Calculated properties

- TiO2 in the rutile structure with Pb on 1 of the Ti sites and F on 2 of the O sites in 16 formula units, lowest arrangement found, stress-free, space group C2, the ideal rutile cell's axes a ≤ b: PBEsol on r2SCAN+rVV10 geometries (remark: not checked against measurements; the rutile cell can't hold a distortion that may lower it) mean Born effective charge Z*aa of O -2.93 e, site-averaged b-axis Born effective charge of oxygen -2.93 e, mean oxygen Born dynamical charge along c -3.61 e, mean Born effective charge Z*aa of F -1.75 e, site-averaged b-axis Born effective charge of fluorine -1.75 e, mean fluorine Born dynamical charge along c -1.72 e
- pre-reactive complex for the protonolysis reaction Nb(OH)F4 + H2O → Nb(OH)2F3 + HF in the gas phase, singlet: ωB97X-D3(BJ) S_rel (298 K, 1 bar, separated reactants as zero) -137.5 J/(mol K), net charge of the first reactant fragment from Hirshfeld population analysis -0.22 e
- zinc-blende ZnS, Sc substitutional on Zn, in its lowest form at each charge: HSE06 (remark: not checked against measurements) E(+/0) - E_VBM 3.04 eV, pressure coefficient of the (+1/0) transition level relative to the valence band maximum -6 meV/GPa, pressure coefficient of EC − ε(+1/0) 69 meV/GPa [experiment: ZnS (phase not stated): defect level below the conduction band = 0.35 eV (for Sc, donor, on Zn site)]
- Ge(111) bearing one H per top Ge atom, following adsorption of 1.6 HCl per nm², reaction HCl(g) → HCl(surface, split or whole), 1.25 nm² cell: HSE06//r2SCAN+rVV10 (remark: r2SCAN+rVV10 missed its lab check on metals; a rebuilt layer, which a real surface needn't reach) mean ΔE_rxn from zero up to this coverage 0.03 eV, ΔEr averaged over the coverage interval starting at 0.8 nm⁻² and ending at this coverage -0.14 eV
- amorphous In-Ga-Zn oxide (In:Ga:Zn = 1:4:1), O atom (bonded to 1 Ga and 2 Zn; 3.91 Å from the defect) at an O vacancy (charge 0; the missing O was bonded to 2 Ga and 1 Zn; nearest metals Ga at 1.5 Å, Ga at 1.6 Å, Zn at 2.2 Å, Zn at 3.6 Å and Zn at 3.6 Å): r2SCAN (remark: not checked against measurements; a learned potential made the glass; with the core hole its sign may differ) O 1s XPS binding energy shift (initial-state approximation) referenced to the mean of all O sites in the defect-free film -0.54 eV, change in the atom's initial-state O 1s binding energy on introducing the defect 0.12 eV
- amorphous Ga2O3, O atom (bonded to 3 Ga; 3.70 Å from the defect) at an O vacancy with one H 2.4 Å away (charge -1; as H on metal; the missing O was bonded to 4 Ga; the metals nearest to the vacant site are Ga at 1.2 Å, Ga at 1.5 Å, Ga at 3.2 Å, Ga at 3.4 Å and Ga at 3.4 Å): r2SCAN (remark: not checked against measurements; a learned potential made the glass; metals trap two of the electrons; without the cell's charged background, about 0.2 eV higher per unit of positive charge; with the core hole its sign may differ) O 1s XPS binding energy shift (initial-state approximation) referenced to the mean of all O sites in the defect-free film -0.42 eV, change in the atom's initial-state O 1s binding energy on introducing the defect 0.04 eV
- near-interface Ga dangling bond (three N neighbours) with an extra F, Si3N4 on polar-face Al0.25Ga0.75N, 0.6 Å into the Al0.25Ga0.75N from interface 1, the metal face, (0001), of Al0.25Ga0.75N against Si3N4: HISS (remark: one site in one model; shallow levels aren't counted; a lower structure may be missing; the passivant also bonds to other atoms; the carrier is trapped on other atoms nearby) equilibrium trap charge state with the Fermi level at Ev of Al0.25Ga0.75N 2 e, stable charge state for the Fermi level at the Al0.25Ga0.75N conduction band minimum 0.00 e
- Cu_4 on clean InP(110): r2SCAN+rVV10 (remark: this method missed its lab check; reactions weren't searched for, so a lower one may exist) energy of the surface-bond-breaking configuration relative to the lowest-energy intact configuration -1.76 eV
- conversion of [Hf(OH)2(H2O)6]²⁺ to [Hf(C2H4NO2)(OH)(H2O)4]²⁺ in water with uptake of one C2H5NO2 and loss of 3 H2O, ligand, in any protonation state: acetohydroxamate: PBE0-D3(BJ)/SMD//B3LYP-D4 with 12 explicit outer waters (remark: not checked against measurements, and ωB97M-V/SMD's mean absolute error on binding constants is 2.5 log units) base-10 logarithm of the equilibrium constant at 25 °C 10.9
- gallium(III) antimonide in F-43m, O_i at the Ga-terminated core of the 30° Shockley partial, Burgers vector 1/6⟨112⟩, line along ⟨110⟩, glide plane (111), core structure: glide set, with its core atoms paired along the line, one defect per 17.3 Å of line: HSE06 on r2SCAN geometries (remark: the same calculation in r2SCAN missed its lab check in Si; an electronic state is unsure) Eb to the dislocation (Eb > 0 attractive), EF − E_VBM = 0.1 eV 1.06 eV, Eb to the dislocation (Eb > 0 attractive), EF − E_VBM = 0.69 eV 1.06 eV
- cleavage of adsorbed CH3 to adsorbed CH2 plus adsorbed H on Ni/Si-terminated NiSi(111) precovered to 5.2 CH3 per nm², 1.16 nm² cell: harmonic transition-state theory on r2SCAN+rVV10//rev-vdW-DF2 (remark: the same calculation in rev-vdW-DF2 missed its lab check on clean surfaces' barriers) log10 of the forward rate constant in s⁻¹ at 200 °C 5.1, log10 of the forward rate constant in s⁻¹ at 300 °C 6.5, log10 of the forward rate constant in s⁻¹ at 400 °C 7.4
- amorphous In-Ga oxide (In:Ga = 1:2), In atom (with a share of the trapped electrons; neighbours O at 2.12, 2.18, 2.20 and 2.26 Å; nearest metal In at 2.92 Å; 3.71 Å from the defect) at interstitial H (charge -1; as a hydroxyl; nearest metals In at 2.5 Å, In at 2.5 Å, In at 2.5 Å, Ga at 2.9 Å and Ga at 3.1 Å): r2SCAN (remark: a learned potential made the glass; metals trap two of the electrons, and in HSE06 such forms are almost never as stable as charge +1; includes a lasting rearrangement of the glass) defect-induced increase in the s-electron population of the atom's sphere 0.07
- Ru(0001), with a quarter layer of O in hcp hollows (2×2), N atom (bonded to C and Mo, and to 2 Ru of the surface) of intact adsorbed Mo(NtBu)2(NMe2)2, coverage 0.57 per nm²: r2SCAN+rVV10 bonded N–C distance 1.52 Å, bonded N–Mo distance 1.98 Å, shortest N–Ru bond length to the surface 2.24 Å, d_max(N–Ru) to the surface 2.25 Å, Δz above the uppermost heavy atom of the adsorbate-free surface 0.9 Å
- non-crystalline Ga-Zn oxide of metal composition Ga:Zn = 2:1, Ga atom (bonded to 4 O; 3.18 Å from the defect) at interstitial H (charge -1; as a hydroxyl; nearest metals Ga at 2.4 Å, Zn at 2.5 Å, Zn at 2.7 Å, Ga at 3.2 Å and Ga at 3.2 Å): r2SCAN (remark: not checked against measurements; a learned potential made the glass; metals trap two of the electrons; without the cell's charged background, about 0.2 eV higher per unit of positive charge; with the core hole its sign may differ) Ga 1s XPS binding energy shift (initial-state approximation) referenced to the mean of all Ga sites in the defect-free film 0.34 eV, change in the atom's initial-state Ga 1s binding energy on introducing the defect 0.00 eV
- monoclinic zirconium(IV) oxide in P2_1/c, Al substitutional on Zr neighboring the O vacancy, charge +2, spin 1/2, on the O site with 3 Zr at a mean 2.09 Å, about C1 symmetry, nucleus: O with 1 Al at 1.85 Å and 2 Zr at 2.09 to 2.20 Å, 2.38 Å from the atom with the most spin: HSE06 ¹⁷O HFC principal value Aii (lowest in magnitude) -14.5 MHz, intermediate-magnitude principal value of the ¹⁷O hyperfine tensor -15.0 MHz, ¹⁷O principal hyperfine coupling constant (largest in magnitude) -73.4 MHz, A_iso^core(¹⁷O) 16.2 MHz
- non-crystalline In-Ga oxide of metal composition In:Ga = 2:1, O atom (bonded to 2 In and 1 Ga; 3.16 Å from the defect) at interstitial H (charge +1; as a hydroxyl; nearest metals In at 2.5 Å, In at 2.6 Å, In at 2.8 Å, Ga at 2.9 Å and In at 3.0 Å): LAK on r2SCAN geometries (remark: such values missed their lab check; a learned potential made the glass; includes a lasting rearrangement of the glass) C_Q(¹⁷O) 2.91 MHz
- a free-standing (110) film of 8 cation layers cut from monoclinic (P21/c) Hf0.5Zr0.5O2, Hf and Zr in alternate planes, with 1 × (O added as a peroxide) on each face per 38 Å² cell: r2SCAN+rVV10 (remark: not checked against measurements) separation of cation layers 1 and 2 (layer 1 at the face with the higher vacuum level) 1.234 Å, separation of cation layers 2 and 3 (layer 1 at the face with the higher vacuum level) 2.266 Å, separation of cation layers 3 and 4 (layer 1 at the face with the higher vacuum level) 1.445 Å, separation of cation layers 4 and 5 (layer 1 at the face with the higher vacuum level) 2.165 Å, separation of cation layers 5 and 6 (layer 1 at the face with the higher vacuum level) 1.445 Å, separation of cation layers 6 and 7 (layer 1 at the face with the higher vacuum level) 2.262 Å
- Zr substituting for Hf at the (011) twin boundary in monoclinic HfO2, substituting on the most open Hf site, charge 0, one solute atom per 1.13 nm²: r2SCAN (remark: not checked against measurements) energy change on moving the solute from a substitutional site in bulk HfO2 to the segregation site -0.06 eV
- monoclinic-phase (001) HfO2 on top of a-SiO2, interstitial H (charge -1; 4.7 Å into the amorphous SiO2 from the interface; nearest its centre are H at 0.0 Å, Si at 1.5 Å and O at 2.2 Å) in a stack: PBEsol on HSE06 geometries (remark: atoms' shifts narrowly missed their lab check; one small model of the interface) defect-induced chemical shift of the oxygen 1s binding energy (initial state, one atom, higher-valued of 2 environments at 2.8 Å from the defect centre) -1.42 eV, defect-induced initial-state Si 2p CLS of a single atom at 2.8 Å from the centre of the defect -0.41 eV, defect-induced initial-state O 1s CLS of a single atom at 2.9 Å from the centre of the defect -0.72 eV, defect-induced initial-state Si 2p CLS of a single atom at 2.9 Å from the centre of the defect -1.38 eV, defect-induced initial-state O 1s CLS of a single atom at 3.1 Å from the centre of the defect -0.35 eV, defect-induced initial-state O 1s CLS of a single atom at 3.3 Å from the centre of the defect -0.36 eV
- reaction Ir(MeCp)(chd)* → Ir(chd)* + (MeCp)* on Ir(211) precovered with 5.5 H per nm², 1.82 nm² cell, chd: 1,3-cyclohexadiene: rev-vdW-DF2 iridium-carbon distance in the activated complex (bond being broken) 2.56 Å, magnitude of the imaginary frequency at the transition state in the rigid-slab approximation 130 cm⁻¹, net Bader charge of the adsorbate at the transition state -0.22 e, ZPVE correction to the forward barrier height -0.08 eV
- ferroelectric lithium metaniobate in R3c, Se substitutional on O: HSE06 nearest-neighbour Se–O distance, charge state +4 1.77 Å, Se displacement from the ideal lattice site, charge state +4 1.63 Å, nearest-neighbour Se–O distance, charge state +2 1.83 Å, Se displacement from the ideal lattice site, charge state +2 0.72 Å, nearest-neighbour Se–Li distance, charge state 0 2.27 Å, Se displacement from the ideal lattice site, charge state 0 0.42 Å
- N-on-O substitution near the SiO2/polar GaN interfaces, 2.6 Å into the amorphous SiO2 from interface 2, the N face, (000-1), of GaN against SiO2, at a site bonded to 2 Si, Fermi level at the VBM of GaN, against N2 molecules and O2 molecules: HSE06 (remark: one site in one model; includes a wider rearrangement of the stack; not converged with the cell's size; not checked against measurements) formation energy of the +2 charge state 3.04 eV
- hexagonal germanium(IV) oxide, Al substitutional on Ge neighboring an interstitial H atom, charge 0, atom: Al with 4 O at 1.71 to 1.89 Å, part of the defect: PBEsol ΔSCF on r2SCAN geometries (remark: such values missed their lab check, which had only other elements) ΔEB(Al 2p) relative to Al_Ge (q = -1) 1.32 eV
- the gas-phase protolysis AlF3 + PH3 → Al(PH2)F2 + HF: transition-state theory with Eckart tunneling on PBE0-D3(BJ)//ωB97X-D3(BJ) (remark: the same calculation in ωB97M-V missed its lab check on rates) base-10 logarithm of the limiting high-pressure rate constant k∞ in cm³ molecule⁻¹ s⁻¹ at 100 °C -24.0, base-10 logarithm of the limiting high-pressure rate constant k∞ in cm³ molecule⁻¹ s⁻¹ at 200 °C -21.3, base-10 logarithm of the limiting high-pressure rate constant k∞ in cm³ molecule⁻¹ s⁻¹ at 300 °C -19.7, base-10 logarithm of the limiting high-pressure rate constant k∞ in cm³ molecule⁻¹ s⁻¹ at 400 °C -18.6